Simulation summary

| Crystal | System | Method | Remark | Fermi-level-independent charge state in the band gap of amorphous InGaZn₄O₇ [e] |
|---|---|---|---|---|
| oxygen vacancy (V_O) close to the interface between amorphous Al₂O₃ and amorphous InGaZn₄O₇ | 3.0 Å from interface 2 in a-Al₂O₃, coordinated by 3 Al | DFT-HSE06 | one site in one model; shallow levels aren't counted; includes a wider rearrangement of the stack; a lower structure may be missing | 2 |